Calculations on a surface Hf atom (bonded to 6 O, and to O of the adsorbate; 1.1 Å below the adsorbate-free surface's top heavy atom) beside adsorbed atomic O on monoclinic HfO2(001) hydroxylated to 7.6 bridged OH groups/nm² (0.95 nm⁻² coverage) with r2SCAN on r2SCAN+rVV10 geometries yield a Bader charge of Hf (ground state) of 2.64 e and a Bader charge of Hf (with the core hole, counting its charge) of 2.79 e.
Calculations on the metathesis reaction HfF4 + SiCl(CH3)3 → HfClF3 + SiF(CH3)3 in the gas phase with transition-state theory with Eckart tunneling on PW6B95-D3(BJ)//ωB97X-D3(BJ) (remark: not checked against measurements) yield a log10 of the rate constant in cm³ molecule⁻¹ s⁻¹ (100 °C, high-pressure limit) of -18.7, a log10 of the rate constant in cm³ molecule⁻¹ s⁻¹ (200 °C, high-pressure limit) of -17.8, a log10 of the rate constant in cm³ molecule⁻¹ s⁻¹ (300 °C, high-pressure limit) of -17.2 and a log10 of the rate constant in cm³ molecule⁻¹ s⁻¹ (400 °C, high-pressure limit) of -16.7.
With PBEsol on HSE06 geometries, we obtain for an O vacancy (charge -2; 0.4 Å into the amorphous SiO2 from the interface; nearest its centre are Si at 1.3 Å, Si at 1.4 Å and O at 2.2 Å) in a stack of SiO2 on Si3N4 (remark: atoms' shifts narrowly missed their lab check; one small model of the interface; the carrier is trapped on other atoms nearby) an initial-state Si 2p binding-energy shift caused by the defect (one atom 1.3 Å from the defect's centre) of -1.60 eV, an initial-state Si 2p binding-energy shift caused by the defect (one atom 1.4 Å from the defect's centre) of -1.60 eV, an initial-state O 1s binding-energy shift caused by the defect (one atom 2.2 Å from the defect's centre) of -1.03 eV, an initial-state O 1s binding-energy shift caused by the defect (one atom 2.4 Å from the defect's centre) of -1.60 eV, an initial-state O 1s binding-energy shift caused by the defect (one atom 2.5 Å from the defect's centre) of -1.11 eV and an initial-state O 1s binding-energy shift caused by the defect (one atom 2.6 Å from the defect's centre) of -1.48 eV.
Calculations on a C atom (bonded to 3 C) of gaseous 1-methylcyclopentadiene (MeCpH) (isolated molecule) with all-electron r2SCAN ΔSCF on r2SCAN+rVV10 geometries yield a core-level C 1s binding-energy shift (relative to C bonded to 4 H in gaseous CH4) of -0.81 eV.